Simulation summary

[r2SCAN ΔSCF on HSE06 geometries] Si3N4 with an overlayer of SiO2, added Se atom (bonded to 3 Si at 2.41 to 2.50 Å; 3.7 Å into the amorphous Si3N4 from the interface) at an N dangling bond (backed by two Si) with Se in place of the N (charge -2; 3.7 Å into the amorphous Si3N4 from the interface) in a stack (remark: atoms' shifts narrowly missed their lab check; one small model of the interface; atoms move off their sites): difference of the Se 3d binding energy from that of gaseous H2Se (the solid's counted from the valence band maximum of amorphous Si3N4, and the gas's from the vacuum level) = -11.03 eV